Simulation summary

Formula, Space group, System, Theory, Remark, Result
interstitial O near the a-HfO2/a-InGaZn4O7 interface, -, "4.3 Å into the amorphous HfO2 from interface 1, bonded to 2 Hf + 1 O at charge +2, bonded to 3 Hf at charge -2", DFT (r2SCAN), one site in one model; shallow levels aren't counted, stable charge state q at E_F = E_V (amorphous InGaZn4O7) 2 e; defect charge state with the Fermi level at the conduction band edge of amorphous InGaZn4O7 -2 e
α-quartz SiO2, -, "H_i defect, net spin 0 μB at charge +1 and 1 μB at charge 0", DD-r²SCAN, "one charge is never the lowest (negative U); one vibration describes it poorly; from an extrapolated curve; such barriers missed their lab check, and real ones can be far lower", "classical electron trapping barrier from configuration-coordinate potential energy curves, defect charge +1 before capture 0.10 eV; electron capture barrier from Marcus theory (initial charge state +1) 0.13 eV"
diamond-cubic Ge, Fd-3m, Gd on Ge's site, r²SCAN with HSE06 band edges, "an unsure finite-size correction; not converged with the cell's size; spin-orbit coupling matters here, and is left out; a charge may not be stable; this method missed its lab check; 4f levels left out", (+1/−1) charge transition level above the VBM 0.11 eV; (+1/−1) charge transition level below the CBM 0.65 eV
"Na–Cs pair (neutral atoms, isolated)", -, "lowest electronic state found, classical scattering by the repulsive part of the potential, by centre-of-mass energy", scalar-relativistic LDA, not checked against measurements, elastic momentum-transfer cross section Q_m at 100 eV 3.91 Å²; elastic momentum-transfer cross section Q_m at 300 eV 2.25 Å²; elastic momentum-transfer cross section Q_m at 1000 eV 1.13 Å²